Computed values

intermetallic YPtGa (Pnma), (100) surface plane, Y termination above Ga by r2SCAN => work function 2.72 eV
Cd3BeS4 (cadmium beryllium sulfide) (I-42m), Cd antisite on the S site (Cd_S), in the growth that favours it most by r2SCAN with HSE06 band edges => formation energy with Fermi level in mid gap 1.42 eV
Ca3AlSb3 (Pnma), (001) surface, ending in Ca over CaSb, from the bulk band edges by HSE06 => electron affinity 2.00 eV
alpha-quartz SiO2 (P3221), Al on Si's site next to S on O's site by HSE06 => binding energy (positive if they attract) (Al_Si(+1) + S_O(+1) → Al_Si–S_O(+2)) 3.60 eV, binding energy (positive if they attract) (Al_Si(0) + S_O(+1) → Al_Si–S_O(+1)) 2.17 eV, binding energy (positive if they attract) (Al_Si(-1) + S_O(+1) → Al_Si–S_O(0)) 1.69 eV, binding energy (positive if they attract) (Al_Si(-1) + S_O(0) → Al_Si–S_O(-1)) 0.23 eV
FeNb2S4 (iron niobium sulfide) (P-3m1) by r2SCAN+rVV10 => layer thickness between outermost nuclei 9.34 Å, layer strain when freed 0.0 %, layer spacing in the crystal 12.24 Å, shortest contact between layers 3.48 Å
HfNi4P2 (hafnium nickel phosphide) (P42/mnm), isolated Si solute atom by r2SCAN (remark: it replaces P) => heat of solution at saturation 0.31 eV, change of volume 1.4 Å³ per solute atom
ZnAl2GeN4 (I-42m), substitutional Ni impurity at the Zn site (Ni_Zn), in equilibrium with the phases into which the crystal would decompose by r2SCAN with HSE06 band edges (remark: further charges may be stable) => formation energy with Fermi level in mid gap 2.72 eV
AgScCr2O8·2H2O (P-1), (01-1) surface plane, H termination above a half layer of Ag and OH, from the bulk band edges by HSE06 => ionization energy 6.98 eV